Simulation summary

compound, case, theory, remark, vertical +1-to-0 level measured from the valence band maximum of 4H-SiC [eV], "reorganization energy in the final charge state, q = +1 → 0 [eV]", vertical 0-to-+1 level measured from the valence band maximum of 4H-SiC [eV], "reorganization energy in the final charge state, q = 0 → +1 [eV]", mass-weighted distortion ΔQ (+1/0) [amu^½ Å]
"C_i near the SiO₂/4H-SiC interface, polar (0001) and (000-1) faces", "0.5 Å into the 4H-SiC from interface 1, the Si face, (0001), of 4H-SiC against SiO2, bonded to 2 C + 1 Si at charge +2, bonded to 1 C + 3 Si at charge -2", HSE06 hybrid DFT, one site in one model; this method missed its lab check; includes rebonding, 2.80, 1.49, 0.65, 0.66, 9.9